Computed values

| compound | case | theory | remark | log10 of the rate constant of the reaction from the adsorbed state in s⁻¹ (250 °C) |
|---|---|---|---|---|
| amorphous HfO2 with 6.7 OH/nm² | reaction HfCl4 → HfCl3* + Cl* at a full inhibitor layer of HCOOH (bound by HCOOH + OH* → CHO2* + H2O; 6.7 per nm²), 1.19 nm² cell, gas at 10 Pa | transition-state theory on optB88-vdW//r2SCAN+rVV10 | not checked against measurements; from a constrained structure, not a true saddle; one patch of a glass that a learned potential made; other bonds change too; with estimated vibrations | -6.0 |
| clean Ru(0001) surface | reaction [C3H4F3S]* + Hf(NMe2)4 → NMe2* + [C3H4F3S]Hf(NMe2)3 (Hf(NMe2)4 = tetrakis(dimethylamido)hafnium) at a full inhibitor layer of CF3C2H4SH (bound by CF3C2H4SH → C3H4SF3* + ½ H2; 5.7 per nm²), less one molecule per cell,, 1.57 nm² cell, gas at 10 Pa | transition-state theory on rev-vdW-DF2//r2SCAN+rVV10 | not checked against measurements; a surface atom is drawn up, over an unknown barrier; from a constrained structure, not a true saddle; the reference layer relaxed to a lower form; with estimated vibrations | -46.0 |